HfNbSi (I4/mmm) / r2SCAN / ρλ figure of merit along the worst transport axis 18.1 ×10⁻¹⁶ Ω m²
La3Mg2Pd3 (P63/mcm) / r2SCAN / ρλ figure of merit along the worst transport axis 25.7 ×10⁻¹⁶ Ω m²
NiFe2(PO4)3 (R-3c) / r2SCAN+U / ρλ figure of merit along the worst transport axis 62.9 ×10⁻¹⁶ Ω m² / transport spin polarisation 10 %
VNi12Al3 (P4/mmm) / r2SCAN / ρλ figure of merit along the worst transport axis 39.7 ×10⁻¹⁶ Ω m² / transport spin polarisation 4 %
CrFeB (Pnma) / r2SCAN / ρλ figure of merit along the worst transport axis 20.0 ×10⁻¹⁶ Ω m² / transport spin polarisation -28 %
Ga2Sn (P63/mmc) / r2SCAN / ρλ figure of merit along the worst transport axis 8.34 ×10⁻¹⁶ Ω m²
In2GaSe4 (I-42m) / r2SCAN+rVV10 / ρλ figure of merit along the worst transport axis 53.4 ×10⁻¹⁶ Ω m²
Rh4Pt3Zn (C2/m) / r2SCAN / ρλ figure of merit along the worst transport axis 10.1 ×10⁻¹⁶ Ω m²
YbGa4Ge2 (I4cm) / r2SCAN / ρλ figure of merit along the worst transport axis 44.2 ×10⁻¹⁶ Ω m²
La3Pd4Ga4 (Immm) / r2SCAN / ρλ figure of merit along the worst transport axis 22.0 ×10⁻¹⁶ Ω m²
Tl9ThTe6 (I4/m) / r2SCAN+rVV10 / ρλ figure of merit along the worst transport axis 59.0 ×10⁻¹⁶ Ω m²
Pt2ZnGa (P4/mmm) / r2SCAN / ρλ figure of merit along the worst transport axis 16.4 ×10⁻¹⁶ Ω m²